{"compound": "Cu(111)/Si-terminated 3C-SiC(111) coincidence interface containing Sn", "system": "1 solute per 0.72 nm², 13:9 surface unit cell match, twist angle 13.9°, SiC strain -1.4% and -1.4%", "method": "DFT-r2SCAN", "remark": "this method missed its lab check; an idealized interface, with no sites tried inside the SiC; the conductor would break within itself first; includes a transfer of charge that parted faces wouldn't have", "Rice-Wang change in the work of separation per solute atom (negative if embrittling) (solute on the SiC fracture surface) [eV]": -1.68, "change in the work of separation per area (solute on the SiC fracture surface) [J/m²]": -0.37}
{"compound": "niobium segregated at the Mo(001)∥TiN(001) coincidence interface", "system": "1 solute per 0.79 nm², 8:9 surface unit cell match, twist angle 45°, TiN strain -0.7% and -0.7%", "method": "DFT-r2SCAN", "remark": "this method missed its lab check; an idealized interface, with no sites tried inside the TiN; may not be fully relaxed", "Rice-Wang change in the work of separation per solute atom (negative if embrittling) (solute on the TiN fracture surface) [eV]": 4.56, "change in the work of separation per area (solute on the TiN fracture surface) [J/m²]": 0.92}
{"compound": "C solute at the Σ13 (510)/[001] symmetrical tilt grain boundary of fcc Cu", "system": "areal solute density 1/0.98 nm⁻²", "method": "RPBE", "remark": "only its sign in r2SCAN was checked against measurements", "Rice-Wang change in the work of separation per solute atom (negative if embrittling) (solute at its most stable site on either fracture surface) [eV]": -0.16}
{"compound": "B substituting for Si at the Σ9 (221)[1-10] symmetric tilt grain boundary in fluorite CoSi2", "system": "areal solute density 1/1.27 nm⁻²", "method": "DFT-r2SCAN", "remark": "not checked against measurements", "Rice-Wang change in the work of separation per solute atom (negative if embrittling) (solute left where the cleavage finds it) [eV]": 0.68, "change in the work of separation per area (solute left where the cleavage finds it) [J/m²]": 0.09, "free-surface segregation energy from a substitutional site in bulk CoSi2 (negative if bound) (solute left where the cleavage finds it) [eV]": -0.50}